[PBEsol ΔSCF on r2SCAN+rVV10 geometries] pristine monoclinic HfO2(001), surface Hf atom (bonded to 6 O, and to F of the adsorbate; 1.2 Å below the adsorbate-free surface's top heavy atom) beside reacted NF3 (split into N (on O) and 3 × F (on Hf)), adsorbate coverage of 0.95 per nm² (remark: its lab check passed, but had no case like this; the surface is metastable, as it has a lower form; other products may be lower; less sure for a transition metal in a compound): Hf 4f7/2 binding energy shift relative to the substrate peak = 0.11 eV